{"compound": "Mo2TaTi", "space_group": "Fm-3m", "method": "MACE-MPA-0 (machine-learned potential)", "lowest zone-center optical phonon frequency (negative if imaginary) [cm-1]": 154.4}
{"compound": "α′-Ag3In", "space_group": "Pm-3m", "system": "+3% uniaxial strain along [001], other dimensions held", "method": "MACE-MPA-0 (machine-learned potential)", "lowest zone-center optical phonon frequency (negative if imaginary) [cm-1]": 71.24}